Relaxed structures from a DFT study of Ti on Si's site at the Si core of the 90° Shockley partial in SiC (F-43m)

They can include metastable forms and reference structures, such as a clean host or a free molecule. Learned potentials proposed many of the starting structures, and made any amorphous part.

The defect in the dipole's cell (C288Si287Ti), relaxed in r2SCAN:
576
Lattice="15.0888 -15.1411 0.0158 16.9147 15.1411 -0.0209 0 0 12.3218" pbc="T T T"
Si 17.453 -12.284 0.012
C 12.053 -10.414 0.01
Si 13.835 -9.778 0.009
C 8.443 -7.881 0.016
C 13.823 -7.883 0.006
Si 15.608 -7.254 0.006
C 15.645 -5.363 0.005
C 20.927 -5.379 0.007
Si 22.7 -4.785 0.023
Si 6.601 -4.694 0.01
Si 17.432 -4.733 0.003
C 22.753 -2.9 0.024
C 27.846 -2.915 0.008
C 6.525 -2.801 0.004
C 17.539 -2.844 0.001
Si 2.875 -2.194 0.01
Si 14.035 -2.197 0.002
C 2.616 -0.305 0.031
C 14.295 -0.313 0.003
Si 0.809 0.322 0.004
Si 6.034 0.348 0.015
C 16.281 2.212 -0.002
C 27.267 2.158 0.005
C 11.071 2.344 -0.005
Si 18.082 2.844 -0.005
Si 29.042 2.83 -0.006
Si 12.827 2.898 0.001
C 18.155 4.735 0.001
C 23.549 4.683 0.028
C 12.868 4.764 0.007
Si 25.351 5.332 0.004
Si 9.349 5.396 -0.008
Si 14.63 5.378 0.003
Si 19.951 5.356 0.005
C 9.347 7.252 -0.001
C 14.637 7.256 0.006
C 19.967 7.254 0.002
Si 11.108 7.857 0.021
Si 16.401 7.889 0
Si 21.756 7.889 0.006
C 11.084 9.718 0.048
C 16.363 9.776 -0.004
C 21.732 9.791 -0.004
Si 12.829 10.357 0.006
Si 18.128 10.41 -0.007
C 18.031 12.3 -0.015
Si 14.471 12.908 -0.017
Si 10.917 0.498 0.135
Si 23.544 2.757 0.065
Si 24.523 -2.323 0.171
C 25.057 -0.499 0.606
Si 8.824 0.487 1.177
C 26.59 -0.493 1.316
C 9.411 -2.733 1.446
C 13.049 -12.935 1.546
C 14.736 -10.406 1.549
C 20.024 -10.364 1.536
Si 16.504 -9.771 1.548
C 11.13 -7.886 1.546
C 16.49 -7.884 1.546
C 21.769 -7.868 1.549
Si 12.93 -7.253 1.547
Si 18.261 -7.249 1.545
C 12.967 -5.352 1.546
C 18.292 -5.368 1.544
C 7.55 -5.297 1.546
Si 20.067 -4.751 1.547
Si 9.368 -4.662 1.506
Si 14.773 -4.729 1.546
C 20.15 -2.867 1.54
C 14.88 -2.836 1.547
Si 11.34 -2.152 1.526
Si 16.698 -2.203 1.539
C 22.172 -0.381 1.49
C 16.938 -0.317 1.526
Si 18.763 0.312 1.498
Si 30.172 0.312 1.511
C 3.241 2.232 1.545
C 13.652 2.22 1.542
C 18.963 2.201 1.528
Si 20.796 2.806 1.534
Si 4.962 2.907 1.532
Si 10.216 2.945 1.54
Si 15.429 2.851 1.541
C 15.497 4.738 1.543
C 20.847 4.711 1.543
C 26.243 4.667 1.539
C 10.222 4.795 1.543
Si 6.688 5.416 1.52
Si 11.992 5.382 1.547
Si 17.276 5.369 1.541
C 17.291 7.26 1.541
C 22.668 7.253 1.549
Si 13.749 7.874 1.548
Si 19.071 7.892 1.54
C 13.714 9.75 1.549
C 19.041 9.788 1.536
Si 15.463 10.396 1.537
Si 20.821 10.431 1.535
C 15.371 12.281 1.524
Si 17.109 12.931 1.523
C 16.886 14.822 1.518
Si 14.811 -12.295 1.551
Si 11.131 -9.804 1.551
Si 23.545 -7.291 1.552
Si 7.545 -7.23 1.558
C 23.542 -5.443 1.56
Si 25.292 -4.837 1.626
C 3.824 -2.813 1.555
Si 21.925 -2.271 1.554
Si 26.965 -2.329 1.555
Si 5.61 -2.147 1.571
C 5.335 -0.263 1.618
C 11.759 -0.299 1.589
Si 3.478 0.347 1.565
Si 13.503 0.329 1.559
C 8.495 2.277 1.57
Si 26.268 2.728 1.552
Si 22.655 5.33 1.567
C 11.99 7.244 1.558
C 25.263 -2.994 1.716
C 24.384 2.108 1.656
Si 23.92 0.233 1.869
C 9.099 -0.293 2.902
Si 8.604 -2.113 3.024
C 29.277 -0.336 3.011
Si 21.342 0.27 3.019
Si 27.401 0.265 2.963
Si 7.575 2.95 3.039
C 7.577 4.804 3.049
C 15.705 -12.926 3.092
Si 17.452 -12.284 3.099
C 12.049 -10.422 3.088
C 17.389 -10.4 3.09
Si 13.832 -9.782 3.088
Si 19.143 -9.757 3.085
C 8.442 -7.884 3.095
C 13.823 -7.887 3.086
C 19.129 -7.885 3.086
Si 15.607 -7.255 3.085
Si 20.891 -7.266 3.086
Si 10.237 -7.231 3.083
C 15.646 -5.365 3.084
C 20.901 -5.41 3.089
C 10.258 -5.303 3.069
Si 22.668 -4.844 3.093
Si 12.082 -4.704 3.086
Si 17.432 -4.734 3.083
Si 6.653 -4.639 3.094
C 22.676 -3.018 3.09
C 27.848 -2.903 3.103
C 12.166 -2.806 3.095
C 17.536 -2.846 3.08
C 6.647 -2.673 3.092
Si 2.866 -2.197 3.088
Si 14.026 -2.191 3.09
Si 19.326 -2.222 3.078
C 2.621 -0.307 3.087
C 14.3 -0.307 3.111
C 19.548 -0.334 3.056
Si 0.82 0.323 3.071
Si 10.871 0.345 3.094
Si 16.107 0.325 3.085
C 11.035 2.237 3.071
C 16.289 2.213 3.078
C 21.66 2.158 3.096
C 27.242 2.163 3.065
C 5.818 2.352 3.074
Si 18.089 2.842 3.073
Si 29.03 2.819 3.061
Si 12.802 2.855 3.082
C 12.85 4.736 3.086
C 18.161 4.736 3.079
C 23.546 4.682 3.128
Si 25.352 5.328 3.086
Si 9.341 5.399 3.077
Si 14.621 5.364 3.083
Si 19.958 5.359 3.083
C 14.63 7.245 3.086
C 9.337 7.253 3.084
C 19.977 7.265 3.08
Si 11.107 7.847 3.103
Si 16.397 7.883 3.081
Si 21.772 7.906 3.085
C 11.09 9.699 3.13
C 16.36 9.771 3.077
C 21.762 9.829 3.075
Si 12.826 10.358 3.095
Si 18.124 10.407 3.074
C 18.025 12.296 3.064
Si 14.465 12.917 3.056
Si 6.014 0.501 3.215
Si 23.533 2.758 3.185
Si 24.357 -2.347 3.268
C 23.845 -0.513 3.732
Si 8.108 0.509 4.249
C 22.305 -0.501 4.405
C 26.733 -0.381 4.548
C 13.033 -12.939 4.623
Si 14.802 -12.3 4.63
C 14.731 -10.409 4.63
C 20.026 -10.362 4.633
Si 11.149 -9.781 4.629
Si 16.499 -9.772 4.629
C 11.14 -7.874 4.622
C 16.486 -7.886 4.627
C 21.775 -7.877 4.624
Si 18.256 -7.252 4.625
Si 23.545 -7.283 4.639
Si 7.544 -7.233 4.636
Si 12.935 -7.249 4.624
C 12.972 -5.353 4.621
C 18.286 -5.373 4.625
C 23.543 -5.428 4.646
C 7.55 -5.303 4.632
Si 20.059 -4.763 4.625
Si 9.366 -4.668 4.623
Si 14.776 -4.729 4.623
C 20.135 -2.889 4.622
C 3.806 -2.832 4.623
C 14.887 -2.841 4.623
C 9.405 -2.742 4.62
Si 21.907 -2.328 4.612
Si 26.959 -2.273 4.632
Si 16.7 -2.203 4.621
Si 5.574 -2.146 4.628
C 16.942 -0.318 4.621
Si 3.416 0.335 4.646
Si 13.442 0.34 4.648
Si 18.744 0.317 4.603
Si 30.15 0.309 4.571
C 3.248 2.229 4.624
C 13.647 2.221 4.624
C 18.952 2.206 4.617
C 8.44 2.319 4.562
Si 15.43 2.847 4.619
Si 20.777 2.82 4.621
Si 26.338 2.807 4.637
Si 4.972 2.91 4.624
Si 10.198 2.9 4.602
C 15.496 4.735 4.622
C 20.84 4.721 4.627
C 26.278 4.711 4.621
C 10.216 4.766 4.611
Si 22.648 5.341 4.649
Si 6.695 5.404 4.598
Si 11.985 5.37 4.627
Si 17.276 5.366 4.62
C 11.987 7.235 4.639
C 17.29 7.256 4.62
C 22.665 7.259 4.63
Si 13.747 7.867 4.628
Si 19.07 7.887 4.62
C 13.716 9.741 4.628
C 19.037 9.78 4.613
Si 15.462 10.396 4.616
Si 20.815 10.421 4.613
C 15.368 12.286 4.602
Si 17.109 12.932 4.602
C 16.886 14.824 4.584
Si 25.3 -4.827 4.685
C 25.278 -2.975 4.74
Si 11.298 -2.156 4.651
C 5.162 -0.283 4.68
C 11.582 -0.272 4.694
C 24.557 2.142 4.741
Si 24.988 0.259 4.954
C 7.824 -0.29 5.956
Si 21.514 0.261 6.049
C 10.274 -5.334 6.149
Si 8.32 -2.144 6.09
C 19.635 -0.336 6.103
C 29.359 -0.34 6.126
Si 27.566 0.263 6.082
C 21.691 2.159 6.138
C 5.872 2.256 6.144
Si 7.587 2.934 6.099
C 7.576 4.791 6.129
Si 9.343 5.386 6.149
C 18.029 12.298 6.146
Si 14.47 12.907 6.143
C 15.704 -12.927 6.171
Si 17.453 -12.284 6.173
C 12.052 -10.415 6.171
C 17.391 -10.396 6.169
Si 13.834 -9.777 6.171
Si 19.144 -9.741 6.164
C 8.443 -7.882 6.177
C 13.822 -7.882 6.167
C 19.134 -7.868 6.165
Si 15.606 -7.253 6.167
Si 20.904 -7.252 6.164
Si 10.242 -7.243 6.163
C 15.644 -5.362 6.166
C 20.926 -5.379 6.168
Si 22.699 -4.786 6.184
Si 6.6 -4.697 6.171
Si 12.092 -4.717 6.161
Si 17.431 -4.732 6.165
C 22.753 -2.9 6.185
C 27.845 -2.917 6.169
C 6.524 -2.807 6.165
C 12.198 -2.826 6.16
C 17.539 -2.843 6.162
Si 2.873 -2.196 6.171
Si 14.036 -2.198 6.163
Si 19.337 -2.218 6.154
C 2.612 -0.309 6.192
C 14.299 -0.315 6.164
Si 0.807 0.321 6.164
Si 16.097 0.324 6.152
Si 6.05 0.36 6.175
C 16.285 2.212 6.159
C 27.265 2.158 6.166
C 11.079 2.344 6.153
Si 18.084 2.844 6.156
Si 23.544 2.757 6.226
Si 29.04 2.83 6.155
Si 12.831 2.898 6.161
C 18.155 4.735 6.162
C 23.549 4.683 6.189
C 12.869 4.764 6.167
Si 25.351 5.331 6.165
Si 14.631 5.378 6.164
Si 19.951 5.356 6.166
C 9.339 7.241 6.159
C 14.636 7.255 6.167
C 19.967 7.254 6.163
Si 11.103 7.851 6.181
Si 16.401 7.888 6.161
Si 21.756 7.888 6.167
C 11.081 9.714 6.209
C 16.363 9.775 6.157
C 21.731 9.789 6.156
Si 12.827 10.354 6.167
Si 18.127 10.409 6.154
Si 24.523 -2.324 6.332
Si 10.92 0.499 6.295
C 25.056 -0.5 6.768
Si 8.817 0.499 7.314
C 26.59 -0.494 7.478
C 9.413 -2.744 7.602
C 8.453 2.315 7.604
C 13.048 -12.935 7.707
Si 14.809 -12.295 7.71
C 14.735 -10.405 7.709
C 20.028 -10.367 7.692
Si 11.13 -9.804 7.713
Si 16.502 -9.77 7.708
C 11.13 -7.887 7.708
C 16.489 -7.883 7.706
C 21.774 -7.881 7.699
Si 12.929 -7.254 7.709
Si 23.545 -7.294 7.712
Si 7.545 -7.232 7.719
Si 18.259 -7.249 7.705
C 12.967 -5.353 7.708
C 18.291 -5.367 7.705
C 23.542 -5.446 7.721
C 7.55 -5.3 7.707
Si 9.369 -4.667 7.665
Si 14.772 -4.729 7.707
Si 20.065 -4.75 7.706
C 20.149 -2.866 7.701
C 3.823 -2.814 7.715
C 14.88 -2.836 7.709
Si 21.924 -2.271 7.715
Si 26.965 -2.33 7.716
Si 11.34 -2.154 7.685
Si 16.697 -2.203 7.701
Si 5.609 -2.147 7.726
C 22.172 -0.381 7.651
C 11.762 -0.302 7.746
C 16.938 -0.317 7.688
Si 3.477 0.343 7.722
Si 13.505 0.328 7.718
Si 18.763 0.313 7.66
Si 30.171 0.312 7.672
C 3.256 2.229 7.693
C 13.658 2.219 7.699
C 18.963 2.201 7.69
Si 26.268 2.727 7.713
Si 20.796 2.806 7.695
Si 4.978 2.903 7.675
Si 10.205 2.944 7.682
Si 15.432 2.85 7.7
C 15.498 4.737 7.704
C 20.847 4.71 7.704
C 26.243 4.667 7.7
C 10.22 4.793 7.7
Si 22.654 5.329 7.728
Si 6.694 5.403 7.668
Si 11.99 5.38 7.706
Si 17.277 5.369 7.702
C 11.988 7.243 7.718
C 17.291 7.26 7.702
C 22.667 7.252 7.71
Si 13.747 7.873 7.709
Si 19.071 7.891 7.701
C 13.713 9.749 7.71
C 19.04 9.787 7.697
Si 15.462 10.395 7.698
Si 20.82 10.43 7.695
C 15.37 12.28 7.685
Si 17.108 12.93 7.684
C 16.885 14.821 7.679
Si 25.291 -4.839 7.787
C 5.331 -0.26 7.768
C 24.383 2.108 7.818
C 25.263 -2.995 7.876
Si 23.92 0.233 8.03
C 9.102 -0.301 9.031
Si 27.401 0.265 9.125
Si 7.582 2.94 9.144
C 15.707 -12.926 9.247
Si 17.454 -12.285 9.248
C 12.049 -10.422 9.25
C 17.391 -10.401 9.246
Si 13.832 -9.782 9.249
Si 19.145 -9.758 9.24
C 13.823 -7.887 9.247
C 19.129 -7.886 9.243
Si 15.607 -7.255 9.247
Si 20.892 -7.268 9.239
Si 10.237 -7.232 9.244
C 15.646 -5.365 9.246
C 20.902 -5.412 9.245
C 10.258 -5.304 9.231
Si 12.081 -4.705 9.247
Si 17.431 -4.734 9.245
C 17.536 -2.847 9.242
C 6.647 -2.673 9.248
Si 2.866 -2.198 9.248
Si 19.326 -2.222 9.239
Si 8.605 -2.117 9.172
C 2.621 -0.307 9.247
C 19.548 -0.333 9.218
C 29.277 -0.336 9.172
Si 0.82 0.323 9.23
Si 10.868 0.343 9.246
Si 16.107 0.325 9.247
Si 21.342 0.27 9.18
C 11.036 2.234 9.21
C 16.288 2.213 9.24
C 27.242 2.163 9.226
C 5.822 2.347 9.226
Si 18.089 2.842 9.235
Si 29.03 2.819 9.221
Si 12.802 2.854 9.232
C 12.849 4.735 9.245
C 18.16 4.736 9.24
C 7.577 4.798 9.201
Si 25.352 5.328 9.247
Si 9.341 5.397 9.235
Si 14.62 5.364 9.243
Si 19.957 5.359 9.243
C 14.63 7.245 9.246
C 9.337 7.251 9.245
C 19.977 7.265 9.241
Si 16.396 7.883 9.242
Si 21.772 7.905 9.245
C 16.36 9.77 9.238
C 21.762 9.829 9.236
Si 18.124 10.407 9.234
C 18.025 12.296 9.225
Si 14.464 12.916 9.217
C 8.442 -7.884 9.257
Si 22.669 -4.845 9.254
Si 6.652 -4.64 9.252
C 22.676 -3.019 9.251
C 27.848 -2.903 9.264
C 12.166 -2.806 9.256
Si 14.025 -2.191 9.251
C 14.299 -0.307 9.272
C 21.659 2.158 9.258
Si 23.533 2.758 9.347
C 23.546 4.682 9.29
Si 11.107 7.846 9.264
C 11.09 9.699 9.291
Si 12.826 10.358 9.256
Si 24.357 -2.348 9.429
Si 6.011 0.495 9.367
C 23.845 -0.513 9.893
Si 8.111 0.487 10.375
C 22.305 -0.501 10.566
C 8.496 2.266 10.589
C 26.733 -0.38 10.709
Si 30.152 0.31 10.731
Si 10.213 2.898 10.747
Si 6.692 5.409 10.749
C 16.888 14.825 10.745
C 13.035 -12.938 10.783
Si 14.805 -12.3 10.788
C 14.732 -10.409 10.79
C 20.025 -10.362 10.79
Si 11.149 -9.781 10.79
Si 16.501 -9.774 10.788
C 11.14 -7.873 10.784
C 16.487 -7.887 10.787
C 21.773 -7.87 10.776
Si 18.258 -7.254 10.784
Si 23.546 -7.282 10.8
Si 7.544 -7.232 10.797
Si 12.935 -7.248 10.786
C 12.972 -5.352 10.782
C 18.287 -5.375 10.785
C 23.544 -5.427 10.806
C 7.55 -5.301 10.792
Si 20.06 -4.765 10.784
Si 25.301 -4.826 10.846
Si 9.365 -4.665 10.783
Si 14.776 -4.729 10.785
C 20.136 -2.891 10.782
C 3.806 -2.833 10.783
C 14.886 -2.84 10.785
C 9.403 -2.736 10.777
Si 21.907 -2.328 10.773
Si 26.96 -2.272 10.793
Si 11.297 -2.155 10.81
Si 16.699 -2.203 10.782
Si 5.575 -2.149 10.784
C 5.163 -0.289 10.834
C 16.941 -0.318 10.782
Si 3.417 0.337 10.804
Si 13.438 0.34 10.807
Si 18.744 0.316 10.764
C 3.238 2.231 10.774
C 13.639 2.222 10.782
C 18.951 2.206 10.779
Si 15.426 2.847 10.779
Si 20.777 2.82 10.782
Si 26.338 2.807 10.798
Si 4.963 2.911 10.77
C 15.494 4.735 10.783
C 20.84 4.721 10.788
C 26.279 4.712 10.783
C 10.215 4.765 10.771
Si 22.648 5.341 10.81
Si 11.985 5.37 10.788
Si 17.276 5.366 10.781
C 11.988 7.236 10.8
C 17.29 7.256 10.781
C 22.665 7.26 10.791
Si 13.748 7.867 10.788
Si 19.07 7.887 10.781
C 13.716 9.742 10.789
C 19.036 9.78 10.774
Si 15.462 10.397 10.777
Si 20.815 10.421 10.774
C 15.369 12.286 10.763
Si 17.11 12.932 10.762
C 25.278 -2.974 10.901
C 11.577 -0.27 10.852
C 24.557 2.142 10.902
Si 24.988 0.259 11.115
C 7.826 -0.271 12.116
Si 21.514 0.26 12.21
Si 27.567 0.264 12.243
Ti 7.604 2.898 12.249
C 15.704 -12.926 12.331
C 17.392 -10.397 12.33
Si 19.145 -9.742 12.325
C 19.136 -7.869 12.325
Si 20.905 -7.252 12.325
Si 10.241 -7.241 12.325
C 10.273 -5.329 12.311
Si 12.091 -4.715 12.322
C 12.196 -2.823 12.321
Si 19.338 -2.219 12.314
Si 8.321 -2.138 12.251
C 19.635 -0.337 12.264
C 29.36 -0.339 12.287
Si 16.095 0.324 12.313
C 5.764 2.213 12.314
C 21.691 2.159 12.299
C 7.57 4.881 12.299
